Simulation summary

Crystal, Symmetry, Functional, Result
Al2GaPd4Y, "R-3m, rhombohedral", DFT (r2SCAN), field gradient Vzz (Y) -2.34 ×10²¹ V/m²; field gradient's asymmetry (Y) 0.00; field gradient Vzz (Ga) -0.24 ×10²¹ V/m²; field gradient's asymmetry (Ga) 0.00; quadrupole coupling size (Ga) 0.997 MHz; highest NQR line (Ga) 0.498 MHz
Ca3P2F, "C2/c, monoclinic", DFT (r2SCAN), field gradient Vzz (F) 2.27 ×10²¹ V/m²; field gradient's asymmetry (F) 0.72
Ga3AuMg, "P21/m, monoclinic", DFT (r2SCAN), field gradient Vzz (Mg) 1.23 ×10²¹ V/m²; field gradient's asymmetry (Mg) 0.06; quadrupole coupling size (Mg) 5.90 MHz; highest NQR line (Mg) 1.77 MHz
SrGaAtO6, P-31c, DFT (r2SCAN), field gradient Vzz (Sr) -4.18 ×10²¹ V/m²; field gradient's asymmetry (Sr) 0.00; quadrupole coupling size (Sr) 30.8 MHz; highest NQR line (Sr) 5.14 MHz; field gradient Vzz (Ga) 1.23 ×10²¹ V/m²; field gradient's asymmetry (Ga) 0.00